SiF4 adsorbed on the clean MgO(100) surface, not dissociated, surface concentration 0.71E14 cm-2 by r2SCAN+rVV10 -> shortest bond length between an F atom of the adsorbate and an Mg atom of the surface 2.18 Å, shortest bond length between an Si atom of the adsorbate and an O atom of the surface 1.64 Å, largest adsorption-induced change in Si-F bond length 0.102 Å